Calculated properties

At the HSE06 on r2SCAN geometries level, an O atom (bonded to 2 In, 1 Ga and 1 Zn; to 2 In and 2 Ga without the defect; 2.44 Å from the defect) at an O vacancy holding two H (charge 0; as two H on metals; the missing O was bonded to 1 In and 2 Ga; nearest metals Ga at 2.0 Å, Ga at 2.0 Å, In at 2.4 Å, Zn at 2.9 Å and Zn at 3.0 Å) in amorphous InGaZnO4 (a-InGaZnO4) (remark: such values missed their lab check; a learned potential made the glass) shows a C_Q(¹⁷O) of 4.43 MHz.